Calculated properties

| Crystal | Space group | Functional | Result |
|---|---|---|---|
| Sr2MgPd2Zn | Ibam | r2SCAN meta-GGA | D(E_F) 0.33 per eV per atom |
| CoAs2 | Pbca | r2SCAN meta-GGA | distance between the nearest cobalt and arsenic atoms 2.30 Å |
| Yb3InC | Pm-3m | r2SCAN meta-GGA | imaginary part of the dielectric constant due to interband transitions at 3 eV 11; imaginary part of the dielectric constant due to interband transitions at 5 eV 5.1 |
| potassium copper magnesium chloride (K3Cu2MgCl9) | P-3m1 | r2SCAN meta-GGA | basal-plane hole effective mass 1.6 m_0; hole effective mass along the c axis 1.4 m_0 |